DFT results

We ran the Wannier-Mott model (on r2SCAN's masses and permittivity) on CaHg3As6O18Br2 (P1, triclinic) (remark: by the Wannier-Mott model) and found that its theoretical binding energy of the exciton that the optical gap counts is 0.41 eV.

We ran the Wannier-Mott model (on r2SCAN's masses and permittivity) on ordered In0.5Al0.5N (Pna2_1, orthorhombic) (remark: by the Wannier-Mott model) and found that its theoretical binding energy of the exciton that the optical gap counts is 0.07 eV.

We ran the Wannier-Mott model (on r2SCAN's masses and permittivity) on InGaS3 (Cc, monoclinic) (remark: by the Wannier-Mott model) and found that its theoretical binding energy of the exciton that the optical gap counts is 0.09 eV.

We ran the Wannier-Mott model (on r2SCAN's masses and permittivity) on Na2Cd2ZrO5 (P-1, triclinic) (remark: by the Wannier-Mott model) and found that its theoretical binding energy of the exciton that the optical gap counts is 0.29 eV.